According to LAK on r2SCAN geometries, a Zn atom (bonded to 3 O; to 4 O without the defect; 1.69 Å from the defect) at an O vacancy holding one H (charge -1; as H on metal; the missing O was bonded to 2 In and 1 Zn; nearest metals Zn at 1.7 Å, In at 1.7 Å, In at 2.3 Å, Zn at 3.2 Å and In at 3.3 Å) in low-density a-InGaZnO4 model with ρ = 5.53 g·cm⁻³ (remark: such values missed their lab check; a learned potential made the glass; metals trap two of the electrons, and in HSE06 such forms are almost never as stable as charge +1; the sign means little, as η is near 1) has a quadrupole coupling C_Q of ⁶⁷Zn of 10.8 MHz.